Calculated properties

CsF6In2K (R3) by r²SCAN -> compression modulus 35 GPa
MgSnYb (P31m), tin-site gallium (Ga_{Sn}) (next to 3 Mg and 6 Yb), 1-in-9 replacement by PBEsol -> substitution energy 0.52 eV
Co2NiPd2 (I4mm) by PBEsol+DMFT -> computed band-gap energy 0.00 eV
C4NbTa2V (I-4m2) by LDA -> density of states N(E) averaged over approximately E_F ± 0.4 eV 0.453 states/eV per atom
BaAuGe (P213), Sb substituting for Ge, 1 in 8 by HSE06 -> substitution energy -0.56 eV
Ag4BiCa4Sb3 (Pm) by HSE06 -> atomic volume 25.6 Å³/atom
B2V3 (P4/mbm), vanadium-site scandium (Sc_{V}) (12-fold site), 1-in-18 replacement by r²SCAN+SOC -> density of states N(E) averaged over approximately E_F ± 0.4 eV 0.448 states/eV per atom
Co4B3 (C2/c), neutral Co-on-B antisite (9-fold site), 42-atom cell by HSE06 (remark: doubtful: the cells may be in different spin or electronic states, so their differences needn't come from the stated change) -> density of states N(E) averaged over approximately E_F ± 0.4 eV 0.148 states/eV per atom, spin polarisation of the electronic states near the Fermi level 46.01 %, net spin magnetization integrated over the cell 34 Bohr magnetons, maximum site-projected spin moment 1.904 Bohr magnetons
TaWMoSe6 (Cm), neutral Se vacancy (site 1 of 6), 27-atom cell, from the pure elements by LDA (remark: doubtful: it includes the strain energy of another functional's geometry) -> formation enthalpy 3.18 eV
(110) CrN5Ti2Zr2 surface (I4mm), d_slab = 8.7 Å by HSE06 (remark: not the ground state) -> total magnetic moment per atom 0.26 Bohr magnetons per atom
As2Se5 (diarsenic pentaselenide) (Fdd2), arsenic-site phosphorus (P_{As}), 1-in-12 replacement by PBEsol -> avg. dopant–NN distance (3 neighbors) 2.282 Å
ClSbSe (P21/m), nanosheet, 1L nanosheet by PBEsol+D3(BJ) -> electron effective mass 0.27 m0
GeSi5Sn6 (Pm), neutral tin vacancy defect (v_{Sn}) (site 2 of 6), 24 atoms per supercell, pure elements as reference by HSE06 (remark: doubtful: it includes the strain energy of another functional's geometry) -> formation enthalpy 1.82 eV
(010) Au4Pd3 surface (Immm), d_slab = 5.9 Å by optB88-vdW -> vacuum work function 5.50 eV
La4O4SSe3 (Cm) by SevenNet-l3i5 (machine-learned potential) -> modulus of rigidity (Hill average) 32.48 GPa, E_Hill 85.41 GPa, frequency of the highest optical mode at Γ in the computed cell 455.4 cm^-1, ΔE_mix vs. Cmce LaSO and Cmce LaSeO 4.629 meV per atom, polycrystalline Poisson's ratio ν (Hill average) 0.315, speed of sound (longitudinal, polycrystalline) 4.497 km s⁻¹
AsN2SZr4 (P-6m2), neutral zirconium vacancy defect (v_{Zr}) (site 1 of 2), 32-atom simulation cell by r²SCAN -> density of states N(E) averaged over approximately E_F ± 0.4 eV 0.274 states/eV per atom